Formula	Symmetry	System	Method	Remark	Result
MgHgZn4Te6	Cm	-	GGA-PBEsol	-	bulk modulus 46 GPa
WTi2C2Si	P63/mmc	Ga substituting for Si, 1 in 8	MACE-MPA-0 (machine-learned potential)	-	substitution energy -0.01 eV
Co3Ni3Pt2	P-4m2	neutral platinum on the cobalt site (next to 2 Co, 6 Ni and 4 Pt), 32-atom cell	MGGAC	-	density of states within about 0.4 eV of the Fermi level 0.720 states/eV per atom; spin polarisation near the Fermi level -59.98 %; net spin moment of the cell 34.36 μB; largest spin moment on one atom 2.150 μB
TaMo3Ru10Co2	I4/mmm	-	SevenNet-0 (machine-learned potential)	-	volume 14.2 Å³/atom
Cd2K2O4Sr	C2/m	-	r²SCAN	-	electron effective mass 0.47 m_e
As2BaCrCu	I-4m2	neutral chromium vacancy, 25-atom cell	r²SCAN	-	density of states within about 0.4 eV of the Fermi level 0.404 states/eV per atom; spin polarisation near the Fermi level 79.05 %; net spin moment of the cell 9 μB; largest spin moment on one atom 2.893 μB
Hf2S5TaTe	Cm	nanosheet, 1 layer	r2SCAN+D3(BJ)+SOC	-	density of states within about 0.2 eV of the Fermi level 0.345 states/eV per atom
Co6HfZn5	Cmmm	(010) surface, 12.2 Å film	BEEF-vdW	-	density of states within about 0.2 eV of the Fermi level 1.155 states/eV per atom
K2ZrTaO6	Fm-3m	Nb substituting for Zr, 1 in 4	HSE	-	substitution energy -1.05 eV
KNaPdSe2	Cmc2_1	(110) surface, 7.1 Å film	HSE	doubtful: it includes the strain energy of another functional's geometry	surface energy 0.74 J/m2
Ta2TiSi2C5	P3m1	B substituting for C (next to 4 Si), 1 in 15	rev-vdW-DF2	-	density of states within about 0.4 eV of the Fermi level 0.278 states/eV per atom
Ag6AlIn	R-3	(11-20) surface, 7.6 Å film	r2SCAN+SOC	-	density of states within about 0.2 eV of the Fermi level 0.328 states/eV per atom
RuV8	I4/mmm	(101) surface, 5.6 Å film	GGA-PBEsol	-	work function 3.92 eV
Hf2Nb2In	I4/mmm	Mg substituting for In, 1 in 5	r2SCAN+rVV10+SOC	-	density of states within about 0.4 eV of the Fermi level 0.854 states/eV per atom
P	-	As substituting for P in a sheet, 1 in 48	r2SCAN+D4	-	computed widest gap near the Fermi level 1.035 eV; computed gap between filled and empty levels 1.035 eV
AlIn2P3	C222_1	-	r²SCAN	-	computed widest gap near the Fermi level 1.867 eV; computed gap between filled and empty levels 1.867 eV
Zr2InAl	I4/mmm	-	PET-OMat-S (machine-learned potential)	-	lowest optical phonon at the zone centre (negative if imaginary) 125.4 cm⁻¹
AlTiSiN	P63mc	-	OFR2	-	computed band gap 0.00 eV
Al3Ir	Cmcm	(001) surface, 16.9 Å film	r²SCAN	-	density of states within about 0.2 eV of the Fermi level 0.263 states/eV per atom
GeRu5Si4	P4/mmm	(110) surface, 6.2 Å film	GGA-PBEsol	-	density of states within about 0.2 eV of the Fermi level 0.584 states/eV per atom
MgY3Ag4	P4/mmm	Sr substituting for Y (site 3 of 3), 1 in 12	r2SCAN+SOC	-	substitution energy 0.52 eV
MgMoPd6	P4/mmm	lithium-for-palladium substitution (next to 4 Mo and 8 Pd), 1 in 24	r²SCAN	-	lattice constant a 3.916 Å; lattice constant c 7.791 Å; mean distance from the doped site to its 12 nearest neighbours 2.704 Å; change in volume per atom -0.407 %
Ba2CuO6W	I4/mmm	-	MS0	doubtful: the run may have ended in a false, metastable or unconverged electronic or spin state	largest spin moment on one atom 0.056 μB
AlNi2P	P2_1/c	(010) surface, 8.2 Å film	GGA-PBEsol	-	surface energy 1.70 J/m2